{"formula": "hexagonal GaN", "case": "gallium vacancy next to interstitial hydrogen, charge 0, spin 1, about Cs symmetry, nucleus: Ga with 4 N at 1.93 to 1.94 Å, 1.94 Å from the atom with the most spin, mean of 2 alike", "xc": "r²SCAN on HSE06 geometries", "nuclear quadrupole coupling constant (NQCC) of gallium-69 [MHz]": 8.77, "Voronoi atomic spin population ρ [electrons]": -0.003}